Computed values

Cu3Au5 (I4/mmm, tetragonal), neutral vacancy on the Cu sublattice (VCu) (next to 10 Au and 2 Cu), supercell of 32 atoms; PBEsol; avg. 1NN radial relaxation around the defect (+ outward, − inward): -0.014 Å; maximum atomic displacement in the host lattice: 0.023 Å
LaB12Pb (P4/mmm), neutral B vacancy (site 2 of 3), 28-atom cell; PBEsol; avg. 1NN radial relaxation around the defect (+ outward, − inward): 0.007 Å; maximum atomic displacement in the host lattice: 0.330 Å
RbBe2BO3F2 (R32, rhombohedral), neutral vacancy on the Be sublattice (VBe), supercell of 36 atoms; PBE; avg. 1NN radial relaxation around the defect (+ outward, − inward): 0.171 Å; maximum atomic displacement in the host lattice: 0.366 Å
Cd3Hg3Se5Te (P3m1, trigonal), neutral vacancy on the Se sublattice (VSe) (site 3 of 5), supercell of 36 atoms; PBEsol; avg. 1NN radial relaxation around the defect (+ outward, − inward): -0.203 Å; maximum atomic displacement in the host lattice: 1.584 Å
ZnInAlO4 (Imma, orthorhombic), neutral vacancy on the Zn sublattice (VZn), supercell of 28 atoms; PBEsol; avg. 1NN radial relaxation around the defect (+ outward, − inward): 0.144 Å; maximum atomic displacement in the host lattice: 0.219 Å
SrAl2Si2 (P-3m1, trigonal), neutral antisite Si on the Al sublattice (SiAl), supercell of 30 atoms; r²SCAN; avg. 1NN radial relaxation around the defect (+ outward, − inward): -0.092 Å; maximum atomic displacement in the host lattice: 0.160 Å
WMoSSe3 (P3m1), neutral W-on-Se antisite (site 2 of 3), 24-atom cell; rev-vdW-DF2; avg. 1NN radial relaxation around the defect (+ outward, − inward): -0.090 Å; maximum atomic displacement in the host lattice: 0.090 Å
CdZnS2 (P-4m2, tetragonal), neutral antisite Cd on the S sublattice (CdS), supercell of 32 atoms; r²SCAN; avg. 1NN radial relaxation around the defect (+ outward, − inward): 0.125 Å; maximum atomic displacement in the host lattice: 0.656 Å
Si2GeSn (P3m1), neutral Si-on-Sn antisite, 36-atom cell; PBEsol; avg. 1NN radial relaxation around the defect (+ outward, − inward): -0.170 Å; maximum atomic displacement in the host lattice: 0.174 Å
TaMoN2 (P-3m1, trigonal), neutral vacancy on the Ta sublattice (VTa), supercell of 36 atoms; LDA; avg. 1NN radial relaxation around the defect (+ outward, − inward): 0.021 Å; maximum atomic displacement in the host lattice: 0.106 Å
CsLaZnTe3 (Cmcm, orthorhombic), neutral antisite Te on the Zn sublattice (TeZn), supercell of 36 atoms; PBE; avg. 1NN radial relaxation around the defect (+ outward, − inward): 0.390 Å; maximum atomic displacement in the host lattice: 0.530 Å
CuPt-ordered Ga2PAs (R3m), neutral Ga-on-As antisite, 28-atom cell; PBE; avg. 1NN radial relaxation around the defect (+ outward, − inward): -0.012 Å; maximum atomic displacement in the host lattice: 0.081 Å
SnSi3 (P-4m2, tetragonal), neutral antisite Sn on the Si sublattice (SnSi) (next to 4 Si), supercell of 32 atoms; PBEsol; avg. 1NN radial relaxation around the defect (+ outward, − inward): 0.184 Å; maximum atomic displacement in the host lattice: 0.185 Å
PbSn3O8 (Cmmm), neutral Sn vacancy (site 1 of 2), 24-atom cell; PBEsol; avg. 1NN radial relaxation around the defect (+ outward, − inward): 0.085 Å; maximum atomic displacement in the host lattice: 0.123 Å
YHg (Pm-3m), neutral Hg vacancy, 32-atom cell; r²SCAN; avg. 1NN radial relaxation around the defect (+ outward, − inward): -0.037 Å; maximum atomic displacement in the host lattice: 0.073 Å
Ti2GeSi3 (C222), neutral Ge-on-Si antisite (next to 3 Ge, 6 Si and 5 Ti), 24-atom cell; PBEsol; avg. 1NN radial relaxation around the defect (+ outward, − inward): 0.014 Å; maximum atomic displacement in the host lattice: 0.042 Å
Co4Al3Fe (Im-3m), neutral Fe vacancy, 32-atom cell; PBE; avg. 1NN radial relaxation around the defect (+ outward, − inward): 0.010 Å; maximum atomic displacement in the host lattice: 0.029 Å
InGaAs2 (P3m1, trigonal), neutral vacancy on the As sublattice (VAs) (site 6 of 6), supercell of 36 atoms; PBEsol; avg. 1NN radial relaxation around the defect (+ outward, − inward): -0.338 Å; maximum atomic displacement in the host lattice: 1.070 Å
HfTe2 (P-3m1, trigonal), neutral antisite Te on the Hf sublattice (TeHf), supercell of 27 atoms; PBE+D3(BJ); avg. 1NN radial relaxation around the defect (+ outward, − inward): 0.085 Å; maximum atomic displacement in the host lattice: 0.104 Å
MgZnO2 (R-3m, rhombohedral), neutral vacancy on the Mg sublattice (VMg), supercell of 28 atoms; PBEsol; avg. 1NN radial relaxation around the defect (+ outward, − inward): 0.179 Å; maximum atomic displacement in the host lattice: 0.183 Å
SnGe2N4 (Imma), neutral Sn-on-Ge antisite (6-fold site), 28-atom cell; PBE; avg. 1NN radial relaxation around the defect (+ outward, − inward): 0.097 Å; maximum atomic displacement in the host lattice: 0.116 Å
MoSeS (P-3m1, trigonal), neutral antisite Mo on the S sublattice (MoS), (0001) biaxial strain ε = +3.6% (indexed on the ordered crystal's axes), 24 atoms per cell; rev-vdW-DF2; avg. 1NN radial relaxation around the defect (+ outward, − inward): -0.198 Å
Al4P3As (Amm2, orthorhombic), neutral vacancy on the As sublattice (VAs), 32-atom simulation cell, -1% equibiaxial strain parallel to (001); PBE; avg. 1NN radial relaxation around the defect (+ outward, − inward): -0.191 Å; maximum atomic displacement in the host lattice: 0.468 Å
GeSn3 (P2/m, monoclinic), neutral antisite Ge on the Sn sublattice (GeSn) (next to 2 Ge and 2 Sn), supercell of 32 atoms; LDA; avg. 1NN radial relaxation around the defect (+ outward, − inward): -0.127 Å; maximum atomic displacement in the host lattice: 0.135 Å